First-principles data

Compound  Space group  Theory  Computed E_gap [eV]
Zn2Ge2P2SbAs  P1  DD-RSH-CAM+SOC  1.1